Calculations on an N atom (bonded to 2 C and Si, and to Ti of the surface) of intact adsorbed SiMe3(NMe2) on anatase TiO$_{2}$(001) hydroxylated to 4.7 terminal OH groups/nm² (adsorption density 0.78 nm⁻²) with r2SCAN+rVV10 (remark: the real surface's full reconstruction is left out; at best metastable, as a reacted form is lower) yield a shortest N-C bond distance of 1.48 Å, a d$_{max}$(N–C) of 1.49 Å, a d_N-Si of 1.82 Å, a r(N_ads–Ti_surf) of 2.44 Å and a vertical distance above the highest heavy atom of the adsorbate-free surface of 0.9 Å.
With r2SCAN+rVV10, we obtain for polar orthorhombic ZrO$_{2}$ (space group 29) with cation-site Cd at 3.12% and compensating O vacancies on 1.56% of the O sublattice (zero stress, single Zr$_{31}$CdO$_{63}$ SQS, homogeneous polarization switching via Pbcm, O ions crossing the cation planes) a mean anion displacement between the two polarization states, relative to the cations of 0.695 Å and a path-averaged effective charge of an anion of -2.01 e.
Calculations on the reaction SiH3(g) + H* → SiH4(g) (abstraction by a radical) at a surface Ge atom on H-covered Ge(110) (1.36 nm² cell) with HSE06-D3(BJ)//r2SCAN+rVV10 with a CCSD(T) cluster correction (remark: r2SCAN+rVV10 missed its lab check on barriers; no saddle was found; the barrier from the intact adsorbed state is unknown) yield an overall reaction barrier, maximum energy rise from any state to a subsequent state, including product desorption of 0.19 eV.
Calculations on gaseous Rh(SiH3)(CO)4 (name: tetracarbonyl(silyl)rhodium) with B2GP-PLYP-D3(BJ)//ωB97X-D3(BJ) (remark: not checked against measurements) yield a vertical ionization potential of 9.25 eV, a first adiabatic ionization energy of 8.31 eV, an adiabatic electron affinity of 0.90 eV and a vertical detachment energy of the anion of 1.78 eV.
Calculations on Ba-alloyed SrTiO$_{3}$ perovskite with 3 Ba on the Sr sublattice per 4 formula units (lowest arrangement found, (001) film clamped to the lattice of SrMoO3, space group Pm, pseudocubic axes a ≤ b) with r2SCAN+rVV10 (remark: not checked against measurements; for one orientation of the dopants; the cell is polar, so this may be a frozen ferroelectric's response; omits the quantum motion that keeps real SrTiO3 non-polar; includes local shifts around the defects) yield a P$_{ionic}$ from formal oxidation states of 20.7 μC/cm2.
Calculations on the inversion domain boundary of the type IDB* on (10-10) in ZnO (P63mc) (under 3% compressive strain along the plane's normal, counting the work against that constant stress) with PBEsol on r2SCAN geometries (remark: not checked against measurements) yield a fault energy per unit area of 203 mJ/m².
Calculations on a surface Ni atom (bonded to 6 Al and 3 Ni, and to C and Ni of the adsorbate; 0.1 Å above the adsorbate-free surface's top heavy atom; one of 2 alike) beside reacted Ni(CO)4 (split into C3NiO3 (on Al and Ni) and CO (on Ni)) on clean (110)-oriented NiAl surface (adsorption density 1.08 nm⁻²) with PBEsol ΔSCF on r2SCAN+rVV10 geometries (remark: its lab check passed, but had no case like this; other products may be lower) yield an E$_{B}$(Ni 2p3/2) (E$_{F}$ = 0, calibrated to one experimental line) of 853.40 eV and a XPS chemical shift of Ni 2p3/2 from the substrate component of 0.53 eV.
With PBEsol (partly with r2SCAN force constants) + T-matrix and Boltzmann transport, we obtain for Sn$_{\mathrm{Zr}}$ in monoclinic ZrO$_{2}$ (P2$_{1}$/c, monoclinic) (charge state 0, defect concentration 1×10²⁰ cm⁻³, orientational average) (remark: the same calculation in r2SCAN missed its lab check; the host's anharmonic force constants fit less well than usual) a κ$_{ph}$ at 300 K for a 20 nm phonon-boundary scattering length of 4.96 W/m-K, a κ$_{ph}$ at 300 K for a 100 nm phonon-boundary scattering length of 7.19 W/m-K and a κ$_{ph}$ at 300 K for a 1000 nm phonon-boundary scattering length of 9.35 W/m-K.
Calculations on an O atom (in CH3O3S; bonded to S) of the adsorbed product of the step OH* + MeSO3H → O3SMe* + H2O on α-cristobalite SiO$_{2}$(101) slab with single (Q3) silanols at a coverage of 4.9 nm⁻² (adsorption density 0.61 nm⁻²) with r2SCAN ΔSCF on r2SCAN+rVV10 geometries (remark: not checked against measurements; the product may have lower forms) yield a ΔE$_{B}$(O 1s) vs. S-bound O in CH3SO3H(g) of -0.18 eV, an initial-state part of the O 1s shift (relative to O bonded to S in gaseous MeSO3H) of 0.61 eV and a final-state (screening) part of the O 1s shift (relative to O bonded to S in gaseous MeSO3H) of -0.79 eV.
Calculations on the aqueous cleavage of the Sb-O bond of Sb(OH)2-OSb(OH)2 (a cluster model of the native oxide of a III-V compound of Sb) by OH⁻ (3 further explicit waters, etchant at 1 mol/L, associative path) with r2SCAN-D4/SMD//B3LYP-D4 (remark: this method missed its lab check) yield a ΔG$_{RC}$ relative to isolated reactants (T = 25 °C) of -6.6 kJ mol⁻¹, a Gibbs free energy difference ΔG at 25 °C of transition state 1 (Sb-O formation accompanied by H transfer) with respect to the sum of the isolated reactants of 11.2 kJ mol⁻¹, a ΔG of the adduct intermediate with respect to the separate reactants at 25 °C of -0.6 kJ mol⁻¹, a Gibbs energy of the second transition state relative to the separated reactants (Sb-O forms and Sb-O breaks, 25 °C) of 13.6 kJ/mol and a ΔG$_{PC}$ relative to isolated reactants (T = 25 °C) of 3.5 kJ mol⁻¹.
With harmonic transition-state theory on r2SCAN+rVV10//rev-vdW-DF2, we obtain for the reaction Ru(CH2CHCHCH2)* + O* → Ru(CH2CHCHCH)* + OH* on Ru(10-15) (remark: the same calculation in rev-vdW-DF2 missed its lab check on barriers) a log10 k$_{fwd}$ (s⁻¹ per site, unit coverages) at 200 °C of -7.1, a log10 k$_{fwd}$ (s⁻¹ per site, unit coverages) at 300 °C of -3.5, a log10 k$_{fwd}$ (s⁻¹ per site, unit coverages) at 400 °C of -1.0 and a log10 of the backward rate constant in site⁻¹ s⁻¹ at 300 °C and unit coverages of -2.9.
With ωB97M-V/SMD//B3LYP-D4, we obtain for the aqueous cleavage of the Si-N bond of Si(NH2)2F-NHSiH3 (a cluster model of silicon nitride) by H2O2 (keeping its O-O bond) (3 additional explicit water molecules, 1 M etchant, associative mechanism) (remark: this method missed its lab check; in ωB97M-V/SMD it lies below a neighboring minimum, so is no barrier from that side; a structure keeps a stray imaginary mode) a Gibbs energy ΔG of transition state 2 (transfer of hydrogen) relative to the infinitely separated reactants at 25 °C of 49.1 kJ mol⁻¹.
Calculations on the step along [1-11] on the (110) surface of Mo (Im-3m) (unreconstructed, one layer high) with LDA on rescaled PBEsol geometries (remark: not checked against measurements; not resolved from the numerical error) yield a step-step interaction coefficient A (energy per unit length A/w², terrace width w) of 92 meV Å.
With r2SCAN-D4//ωB97X-D3(BJ), we obtain for dissociative electron ionisation of an isolated H$_{3}$PO$_{3}$ molecule giving neutral HOPHO$_{2}$, H⁺ and 2 outgoing electrons (parent molecule: phosphonic acid) (remark: not checked against measurements) a thermodynamic threshold (T = 0 K) of 18.08 eV.
Calculations on an O atom (neighbours Ga at 1.82 Å (which has 4 O), Zn at 1.95 Å (5 O), Zn at 2.00 Å (4 O)) in amorphous multicomponent oxide with In, Ga and Zn cations in a mole ratio of 5:1:3 (sample 4, generated by quenching, no defect introduced, smeared by 1 eV, energy axis anchored to the peak position measured for ZnO) with r2SCAN with a full core hole (remark: such values missed their lab check; a learned potential made the glass) yield an O K-edge absorption onset at a cross section of 0.25 Mb of 531.98 eV, an intensity-weighted mean energy of the O K-edge absorption (528–548 eV) of 538.60 eV, an O K-edge XAS peak position (1st of 3 peaks) of 534.1 eV, an energy of the 2nd of 3 peaks in the O K-edge XANES of 537.2 eV and an O K-edge XANES peak position (peak 3 of 3) of 542.6 eV.
Calculations on B–O bond cleavage in BF$_{2}$-OSi(OH)$_{3}$ (a borosilicate glass cluster model) by OH⁻ in aqueous solution (3 additional explicit water molecules, 1 M etchant, associative mechanism) with r2SCAN-D4/SMD//B3LYP-D4 (remark: this method missed its lab check) yield a ΔG$_{RC}$ relative to isolated reactants (T = 25 °C) of -29.0 kJ mol⁻¹, a ΔG of the adduct intermediate with respect to the separate reactants at 25 °C of -112.8 kJ mol⁻¹ and a ΔG$_{PC}$ relative to isolated reactants (T = 25 °C) of -110.9 kJ mol⁻¹.
Calculations on an O atom (bonded to 2 In and 2 Zn; 3.97 Å from the defect) at interstitial H (charge +1; as a hydroxyl; nearest metals Zn at 2.3 Å, Zn at 2.3 Å, Zn at 2.5 Å, In at 2.6 Å and Ga at 2.9 Å) in amorphous InGaZnO4 with LAK on r2SCAN geometries (remark: such values missed their lab check; a learned potential made the glass) yield a nuclear quadrupole coupling constant C_Q of ¹⁷O of 2.86 MHz.
With GGA-PBEsol, we obtain for the Σ31 (651)[-111] symmetric tilt grain boundary in diamond-cubic Si (remark: from thin grains and few k-points, so it can be tenths of an eV off; may depend on the cell's size) a highest filled level measured from the bulk valence band maximum of -0.04 eV and a lowest empty level relative to the bulk CBM of 0.20 eV.
Calculations on the gas-phase dissociative ionization e⁻ + FeCp(CO)2 → Fe(CO)2 + Cp⁺ + 2 e⁻ with r2SCAN-D4//ωB97X-D3(BJ) (remark: not checked against measurements) yield a thermodynamic threshold (T = 0 K) of 12.66 eV.
Calculations on one Ru atom on free-standing graphene with a six-atom hole (one ring) with r2SCAN+rVV10 (remark: not checked against measurements; the atom falls into the opening, which then holds it; leaving the opening costs more) yield a penetration barrier through the sheet from the landing site of 0.00 eV.
With RPBE//rev-vdW-DF2, we obtain for Pt(CH$_{2}$CHCH$_{2}$) adsorbed on the Pt(111) surface (remark: the same calculation in rev-vdW-DF2 missed its lab check) a formation energy w.r.t. Pt(s) + CH$_{4}$(g) + H$_{2}$(g) of 3.37 eV.
With scalar-relativistic Hartree-Fock, we obtain for an isolated pair of neutral He and N atoms (lowest electronic state found, relative to the separate atoms) (remark: not checked against measurements) a pair interaction energy at an interatomic distance of 1.2 Å of 4.945 eV, a pair interaction energy at an interatomic distance of 1.3 Å of 3.756 eV, a pair interaction energy at an interatomic distance of 1.4 Å of 2.695 eV, a pair interaction energy at an interatomic distance of 1.5 Å of 1.918 eV, a pair interaction energy at an interatomic distance of 1.6 Å of 1.355 eV and a pair interaction energy at an interatomic distance of 1.8 Å of 0.665 eV.
With RPBE on r2SCAN+rVV10 geometries, we obtain for single tin adatom on suspended monolayer WS$_{2}$ (1H polytype) without defects (remark: the same calculation in r2SCAN+rVV10 missed its lab check) an adsorption energy at the most stable site, relative to the isolated atom (positive = bound) of 0.47 eV and an E$_{TS}$ (through-sheet penetration, free atom = 0) of 7.24 eV.
Calculations on an ordered monolayer of the phosphonic acid C12H24F3O3P (R-PO(OH)2 → RPO3H* + ½ H2, R = 12,12,12-trifluorododecyl) on clean W(110) with BEEF-vdW on rev-vdW-DF2 geometries (remark: not checked against measurements; a small difference, which magnifies errors) yield a reaction energy per additional molecule as coverage goes from 3.54 to 4.04 nm⁻² (negative if favourable) of -2.5 eV and a reaction energy per additional molecule as coverage goes from 4.04 to 4.72 nm⁻² (negative if favourable) of -3.3 eV.